Simulation summary

Compound; System; Theory; Remark; Result
amorphous Si3N4 with 4.3 NH2 and 4.3 NH per nm²; W(CO)6 adsorbed, 1.16 nm² cell; transition-state theory on r2SCAN+rVV10; "not checked against measurements; one patch of a glass that a learned potential made; the slab has a lower form"; "Arrhenius activation energy of molecular desorption (250 °C) 0.47 eV; log10 of the prefactor of molecular desorption in s⁻¹ (250 °C) 16.9; log10 of the rate constant of molecular desorption in s⁻¹ (150 °C) 11.3; log10 of the rate constant of molecular desorption in s⁻¹ (250 °C) 12.4; log10 of the rate constant of molecular desorption in s⁻¹ (350 °C) 13.1"
amorphous Al2O3 with 7.2 OH per nm²; "Mo(CO)6 adsorbed on a full inhibitor layer of butanoic acid (bound by nPrCOOH + OH* → C4H7O2* + H2O; 4.5 per nm²), 1.11 nm² cell"; transition-state theory on HSE06-D3(BJ)//r2SCAN+rVV10; "not checked against measurements; one patch of a glass that a learned potential made; the slab has a lower form; with estimated vibrations"; "Arrhenius activation energy of molecular desorption (250 °C) 0.39 eV; log10 of the rate constant of molecular desorption in s⁻¹ (150 °C) 11.7; log10 of the rate constant of molecular desorption in s⁻¹ (250 °C) 12.6"